When Tl$_3$Sr$_2$PaO$_6$ [C2/m] is calculated with r²SCAN shifted to the HSE06 gap, the refractive index at 589 nm (perpendicular to the ab plane) is 2.44, the refractive index at 589 nm (along a) is 2.50 and the refractive index at 589 nm (along b) is 2.51.
We ran r²SCAN shifted to the HSE06 gap on BaGa$_4$Sb$_2$O$_{12}$ [I4/m] and found that its refractive index at 589 nm (across c) is 1.88 and its refractive index at 589 nm (along c) is 1.91.
When C$_{13}$H$_{11}$N$_3$O$_3$ [Pc] is calculated with r²SCAN+rVV10 shifted to the HSE06 gap, the refractive index at 589 nm (at 30° from c) is 1.83, the refractive index at 589 nm (along b) is 2.88 and the refractive index at 589 nm (at 30° from a) is 4.45.
When Cs3NpBr6 [P21/c] is calculated with r²SCAN+rVV10 shifted to the HSE06 gap, the refractive index at 589 nm (at 22° from a) is 1.67, the refractive index at 589 nm (at 15° from c) is 1.67 and the refractive index at 589 nm (along b) is 1.69.
When Tl$_2$Mo$_7$O$_{22}$ [C2/c] is calculated with r²SCAN shifted to the HSE06 gap, the refractive index at 589 nm (along b) is 2.24, the refractive index at 589 nm (at 10° from a) is 2.25 and the refractive index at 589 nm (nearly perpendicular to the ab plane) is 2.34.
We ran r²SCAN shifted to the HSE06 gap on Li$_3$Mg$_2$OsO$_6$ [C2/m] and found that its refractive index at 589 nm (nearly perpendicular to the ab plane) is 2.01, its refractive index at 589 nm (at 3° from a) is 2.10 and its refractive index at 589 nm (along b) is 2.14.
We ran r²SCAN+U shifted to the HSE06 gap on CoInF$_5$ [C2/c] and found that its refractive index at 589 nm (at 5° from c) is 1.52, its refractive index at 589 nm (along b) is 1.52 and its refractive index at 589 nm (nearly perpendicular to the bc plane) is 1.54.
We ran r²SCAN+rVV10 shifted to the HSE06 gap on CsLaGeI$_6$ [P312] and found that its refractive index at 589 nm (across c) is 2.21 and its refractive index at 589 nm (along c) is 2.14.
When Cd$_2$SbBr [I$\bar{4}$2d] is calculated with r²SCAN+rVV10 shifted to the HSE06 gap, the refractive index at 589 nm (across c) is 2.92 and the refractive index at 589 nm (along c) is 3.28.
When Cs2LiAuCl6 [I4/mmm] is calculated with r²SCAN+rVV10 shifted to the HSE06 gap, the refractive index at 589 nm (across c) is 2.32 and the refractive index at 589 nm (along c) is 1.89.
We ran r²SCAN+rVV10 shifted to the HSE06 gap on Rb$_4$Ac$_3$PuS$_8$ [R$\bar{3}$m] and found that its refractive index at 589 nm (across c) is 2.08 and its refractive index at 589 nm (along c) is 1.97.
We ran r²SCAN+U shifted to the HSE06 gap on Fe$_2$AlO$_2$(BO$_3$) [Pbam] and found that its refractive index at 589 nm (along a) is 1.94, its refractive index at 589 nm (along b) is 1.91 and its refractive index at 589 nm (along c) is 1.86.
When Ba$_2$ZrW$_2$N$_6$ [R$\bar{3}$m] is calculated with r²SCAN shifted to the HSE06 gap, the refractive index at 589 nm (across c) is 2.85 and the refractive index at 589 nm (along c) is 2.63.
When AgPd$_2$AuF$_8$ [P$\bar{1}$] is calculated with r²SCAN+rVV10 shifted to the HSE06 gap, the refractive index at 589 nm (at 37° from b) is 1.60, the refractive index at 589 nm (at 51° from a) is 1.98 and the refractive index at 589 nm (at 41° from c) is 1.65.
When Mg$_2$CdSb$_2$ [P3m1] is calculated with r²SCAN+rVV10 shifted to the HSE06 gap, the refractive index at 589 nm (across c) is 4.62 and the refractive index at 589 nm (along c) is 5.03.
When LaGaO3 [Imma] is calculated with r²SCAN shifted to the HSE06 gap, the refractive index at 589 nm (along a) is 2.09, the refractive index at 589 nm (along b) is 2.09 and the refractive index at 589 nm (along c) is 2.13.
We ran r²SCAN+U shifted to the HSE06 gap on Ca4Fe9O17 [P1] and found that its refractive index at 589 nm (at 6° from a) is 2.18, its refractive index at 589 nm (nearly perpendicular to the ab plane) is 2.26 and its refractive index at 589 nm (at 29° from b) is 2.45.
We ran r²SCAN+rVV10 shifted to the HSE06 gap on C$_6$H$_9$ClN$_2$O$_2$ [C2/c] and found that its refractive index at 589 nm (along c) is 1.59, its refractive index at 589 nm (perpendicular to the bc plane) is 1.77 and its refractive index at 589 nm (along b) is 1.81.
When GaCrS3 [C2/c] is calculated with r²SCAN shifted to the HSE06 gap, the refractive index at 589 nm (at 21° from a) is 3.11, the refractive index at 589 nm (at 18° from c) is 3.15 and the refractive index at 589 nm (at 16° from b) is 3.18.
We ran r²SCAN shifted to the HSE06 gap on KAgO [I4/mmm] and found that its refractive index at 589 nm (across c) is 2.08 and its refractive index at 589 nm (along c) is 1.89.
We ran r²SCAN+U shifted to the HSE06 gap on Tl$_2$U$_3$SbO$_{12}$ [C2/m] and found that its refractive index at 589 nm (at 12° from a) is 2.04, its refractive index at 589 nm (at 21° from c) is 2.07 and its refractive index at 589 nm (along b) is 2.07.
When K$_2$Mg$_2$O$_3$ [P2$_1$/c] is calculated with r²SCAN shifted to the HSE06 gap, the refractive index at 589 nm (at 39° from a) is 1.66, the refractive index at 589 nm (at 15° from c) is 1.67 and the refractive index at 589 nm (along b) is 1.68.
We ran r²SCAN shifted to the HSE06 gap on BeGeN2 [I-42d] and found that its refractive index at 589 nm (across c) is 2.22 and its refractive index at 589 nm (along c) is 2.21.
We ran r²SCAN+U shifted to the HSE06 gap on MnInAlF6 [P312] and found that its refractive index at 589 nm (across c) is 1.60 and its refractive index at 589 nm (along c) is 1.57.